Computed values

The reaction B-O + HCl → B-Cl + H-O of one molecule with one B-O bond in borophosphosilicate glass (Si₂₈B₆P₄O₇₅, B:P:Si = 3:2:14) (at one 1.35 Å bond picked for a low product, with the attacked B bonded to 3 O, and the leaving O to 1 B and 1 Si at an angle of 134° to the bond, before the molecule comes) was studied in r²SCAN+rVV10 (remark: the glass is a bond-switching model), where its QTAIM charge of the attacked B center equals 2.44 e and its QTAIM charge of the leaving O atom equals -1.61 e.

The reaction B-N + H2 → B-H + H-N of one molecule with one B-N bond in non-crystalline SiBCN with 8 atom % H (represented by Si₂₈B₂₄N₅₄C₈H₁₀) (at one 1.46 Å bond picked as typical, with the attacked B bonded to 2 N and 1 C, and the leaving N to 2 B and 1 Si at angles of 113° and 137° to the bond, at the transition state) was studied in r²SCAN+rVV10 (remark: the glass is a bond-switching model; other bonds change too), where its QTAIM charge of the attacked B center equals 2.05 e, its QTAIM charge of the leaving N atom equals -2.01 e, its Bader charge on the attacking H atom of the molecule equals -0.41 e and its Bader charge of the transferred hydrogen equals 0.19 e.

The reaction B-O + H2O → B-OH + H-O of one molecule with one B-O bond in amorphous Si₃₀B₈O₇₂ (borosilicate glass, 4 B : 15 Si) (at one 1.36 Å bond picked for a low transition state, with the attacked B bonded to 3 O, and the leaving O to 1 B and 1 Si at an angle of 141° to the bond, in the product) was studied in r²SCAN+rVV10 (remark: the glass is a bond-switching model), where its QTAIM charge of the attacked B center equals 2.43 e, its QTAIM charge of the leaving O atom equals -1.46 e, its Bader charge q of the O from the incoming molecule equals -1.44 e and its Bader charge of the transferred hydrogen equals 0.66 e.